Calculated properties

formula	symmetry	system	theory	result
Sc4Zr5	I4/mmm, #139	-	HISS	density of states within about 0.2 eV of the Fermi level 0.935 states/eV per atom
Sr2PdAg(0 1 0) slab	P2_1/m, #11	9.2 Å film	TASK	density of states within about 0.2 eV of the Fermi level 0.447 states/eV per atom
D023 ZrAl3	I4/mmm	-	r2SCAN	density of states within about 0.2 eV of the Fermi level 0.251 states/eV per atom
CoGe2	I4/mcm	(101) surface, 5.6 Å film	HSEsol	density of states within about 0.2 eV of the Fermi level 0.287 states/eV per atom
ordered Hf0.5Zr0.5Cu3	R-3, #148	-	PBEsol	density of states within about 0.2 eV of the Fermi level 0.661 states/eV per atom; shear modulus (Hill average) 31.62 GPa; Young's modulus (Hill average) 88.74 GPa; elastic constant C11 211.9 GPa; elastic constant C12 152.2 GPa; elastic constant C13 89.19 GPa
Ta4Ga2C(1 0 0) slab	Pbam, #55	3.6 Å film	HSE06	density of states within about 0.2 eV of the Fermi level 0.816 states/eV per atom
Ti3V2C5	-	(010) slab, about 8 Å thick, with Cr for the outermost Ti	MVS	density of states within about 0.2 eV of the Fermi level 0.467 states/eV per atom; spin polarisation near the Fermi level 43.03 %
NbW3Mo2(1 1 0) slab	Imma, #74	4.0 Å film	r²SCAN+SOC	density of states within about 0.2 eV of the Fermi level 0.924 states/eV per atom